Simulation summary

## C substituting for O, with H added, near the a-SiO2/a-InGaZnO4 interface, 1.2 Å from interface 1 on the amorphous SiO2 side
hybrid DFT (HSE06) results
remark: one site in one model; includes a wider rearrangement of the stack; not checked against measurements
binding energy (positive if bound) relative to interstitial H 4.1 Å into the amorphous SiO2 (Fermi level at the CBM of amorphous InGaZnO4): 1.19 eV